Computed values

When Ba2OI2 (Cmmm) (-1% uniaxial strain along [010]) is calculated with GGA-PBE, the total energy per atom referenced to zero strain is 0.291 meV atom⁻¹ and the σ_uniaxial (tensile > 0) is -0.228 GPa.